DFT results

[HSE06 on r2SCAN+rVV10 geometries] a free-standing (001) film of 2 cation layers cut from polar orthorhombic (Pca21) HfO2, polar axis c, with 2 × (O replaced by 2 F) on each face per 26 Å² cell, faces named by its polarization as cut (remark: not checked against measurements): energy of the crystal that it was cut from relative to the bulk monoclinic (P21/c) phase = 72.4 meV per cation
[HSE06 on r2SCAN+rVV10 geometries] substrate-free Hf0.5Zr0.5O2 film with a thickness of 6 cation layers, cut parallel to the (001) plane of the polar Pca21 crystal, polar axis c, Hf and Zr in alternate planes, with 2 × (F⁻ added on the positive face and O replaced by F on the negative face) per 26 Å² cell, faces named by its polarization as cut (remark: not checked against measurements): energy of the crystal that it was cut from relative to the bulk monoclinic (P21/c) phase = 67.1 meV per cation
[LDA on r2SCAN+rVV10 geometries] freestanding (111)-oriented nonpolar Pbcn ZrO2 thin film with a thickness of 4 cation layers, clean slab, indexed to a 5.0 × 5.6 × 5.2 Å bulk cell (remark: not checked against measurements): energy of the crystal that it was cut from relative to the bulk monoclinic (P21/c) phase = 198.1 meV per cation